Simulation summary

33R-SiC (space group R3m)
functional: HSE06
calculated least direct gap: 4.12 eV
calculated band gap with spin-orbit coupling: 2.88 eV
expt.: band gap = 3.0 eV (33R, 4.2 K); SiC (3C, F-43m): smallest direct gap = 6.0 eV (298 K)